With r2SCAN meta-GGA, we obtain for Ta on the Hf site in HfSb2 (I4/mcm) (1 in 8) a substitution energy E_sub of 1.21 eV. Calculations on a thin (110)-oriented layer of Fr2Se (about 15 Å thick, with Rb for the outermost Fr) with TM yield an ionization potential of 3.36 eV. Calculations on Rh8Nb (001) (I4/mmm) (3.8 Å film) with r2SCAN meta-GGA yield a ⟨dNN⟩ of 2.558 Å, a distance between the top and bottom atomic planes of the slab of 1.792 Å and a minimum interatomic distance of 2.525 Å. Calculations on the neutral Br vacancy (5-fold site) in Cu2RbBr3 (Cmcm) (24-atom cell, from the pure elements) with r2SCAN meta-GGA yield a ΔEf of 3.58 eV. Calculations on Co on the Ni site in CdI2-type NiO2 (1 in 18) with TM yield a theoretical widest gap in the density of states around EF of 0.510 eV and a theoretical energy separation between the highest filled and lowest empty states of 0.510 eV. With r2SCAN meta-GGA, we obtain for NiCoPdIrSi2 (Pmm2) a DOS within ~0.4 eV of EF of 0.671 states/eV per atom, a VRH shear modulus G of 81.88 GPa, a Hill-averaged Young's modulus of 220.3 GPa, a ΔH_mix relative to IrPdNi2Si2 (P4mm) and IrPdCo2Si2 (P4mm) of 14.22 meV per atom, an isotropic Poisson ratio (VRH) of 0.345 and an isotropic aggregate VP of 5.715 km s⁻¹. With PBEsol+DMFT, we obtain for IrCrVSi (F-43m) a highest long-lived on-site d-electron moment in the paramagnetic (PM) phase of 0.169 Bohr magnetons and a largest unscreened (instantaneous) d-shell local moment of 1.837 Bohr magnetons. Calculations on SnRuLi2O6 (100) (Pnn2) (4.9 Å film) with r2SCAN meta-GGA yield an electron affinity χ of 5.40 eV. Calculations on YTe2 (100) (P4/nmm) (6.6 Å film) with HSE12s yield a DOS within ~0.2 eV of EF of 0.656 states/eV per atom. Calculations on a neutral S-on-Te antisite defect (site 5 of 5) in Hg4Cd2STe5 (P3m1) (36-atom cell, from the pure elements) with r2SCAN+rVV10 (remark: doubtful: it includes the strain energy of another functional's geometry) yield a ΔEf of 0.07 eV. With r2SCAN meta-GGA, we obtain for P on the S site in HgAg2GeS4 (I-42m) (1 in 16) (remark: doubtful) a theoretical widest gap in the density of states around EF of 0.221 eV. With vdW-DF-cx, we obtain for AlTi5Sb2 (101) (I4/mcm) (9.2 Å film) (remark: doubtful: it includes the strain energy of another functional's geometry) a γ_surf of 1.92 J/m2.